Computed values

GGA-PBE run on monoclinic Ga3AlAs2Bi2 (space group Pm), (001) plane strained biaxially by -2% finished: volume = 27.6 Å³/atom
MACE-MPA-0 (machine-learned potential) run on rhombohedral Na2BiVO6 (space group R3) finished: volume = 12.5 Å³/atom
PET-OMat-S (machine-learned potential) run on tetragonal Cu2AlSe2 (space group I4/mmm) finished: volume = 18.0 Å³/atom
GGA-PBEsol run on trigonal Ag2AuSn (space group P3m1) finished: volume = 18.9 Å³/atom
GGA-PBEsol run on tetragonal RuCoNiSi6 (space group I4mm), at 4.5 GPa finished: volume = 13.0 Å³/atom
MACE-MPA-0 (machine-learned potential) run on tetragonal TiNbRu2 (space group P4/mmm), (001) plane strained biaxially by -1% finished: volume = 15.2 Å³/atom
GGA-PBE run on rhombohedral WTi4C5 (space group R-3m) finished: volume = 10.2 Å³/atom
GGA-PBE run on trigonal Cs4Cu6Te5 (space group P31m) finished: volume = 41.2 Å³/atom